Computed values

Hf4Te3SeH4I4 in R3m, no. 160 by MACE-MPA-0+D3(BJ) (machine-learned potential) -> cell volume per atom 21.8 Å³/atom
CsRbAs3 in Fmmm, no. 69 by LDA -> cell volume per atom 34.6 Å³/atom
NbReSe4 in Pm, no. 6 by r²SCAN+D3(BJ) -> cell volume per atom 20.8 Å³/atom
ordered In0.8Al0.2As in Cm, no. 8 by PBEsol -> cell volume per atom 26.9 Å³/atom
ZrTe2S in P2_1/m, no. 11 by rev-vdW-DF2 -> cell volume per atom 25.7 Å³/atom
AuAl in Pnma, no. 62 by rVV10 -> cell volume per atom 18.1 Å³/atom
ZrRhGa in Amm2 by r²SCAN -> cell volume per atom 16.8 Å³/atom
SrMgSe2 in R-3m by r²SCAN+SOC -> cell volume per atom 25.4 Å³/atom
CuI2Cl in P2_1/m, no. 11 by LDA -> cell volume per atom 26.7 Å³/atom
ordered Cd0.5Hg0.5Se in Cm, no. 8 by HSE06 -> cell volume per atom 29.3 Å³/atom
CsKAl2Te4 in C2 by r²SCAN -> cell volume per atom 40.0 Å³/atom
Ti3Ag2Al in P4/mmm, no. 123 by r²SCAN+rVV10 -> cell volume per atom 16.6 Å³/atom